First-principles data

crystal, symmetry, system, functional, result
Ti2PtPd, Cmmm, -, DFT-r2SCAN, lattice constant a 5.636 Å; lattice constant b 7.701 Å; lattice constant c 2.815 Å
hexagonal Mg3BN3, P63/mmc, "Mn at the Mg position (3-fold site), 1 in 24", DFT-r2SCAN, lattice constant a 3.534 Å; lattice constant c 16.04 Å; mean distance from the doped site to its 3 nearest neighbours 2.053 Å; change in volume per atom 0.143 %
trigonal In6PAs2Sb3, P3m1, "N at the P position, 1 in 4", DFT-r2SCAN, lattice constant a 4.431 Å; lattice constant c 21.73 Å; mean distance from the doped site to its 4 nearest neighbours 2.324 Å; change in volume per atom -1.746 %
TiSi7C8, Cm, -, DFT-r2SCAN, lattice constant a 21.12 Å; lattice constant b 3.103 Å; lattice constant c 5.387 Å
rhombohedral InSbSnS, R3m, -, DFT-r2SCAN, lattice constant a 4.798 Å; lattice constant c 18.59 Å; density 5.207 g/cm³; mean distance to the nearest neighbour 2.692 Å; mean distance from Sb to its 4 nearest neighbours 2.886 Å
orthorhombic scandium gallium germanide (Sc4Ga3Ge), Pmm2, -, DFT-r2SCAN, lattice constant a 3.821 Å; lattice constant b 4.061 Å; lattice constant c 10.14 Å
trigonal Al3Ga3P5Sb, P3m1, -, DFT-r2SCAN, lattice constant a 3.931 Å; lattice constant c 19.48 Å
monoclinic cesium titanium telluride (CsTiTe2), C2/c, -, DFT-r2SCAN, lattice constant a 8.326 Å; lattice constant b 13.77 Å; lattice constant c 6.483 Å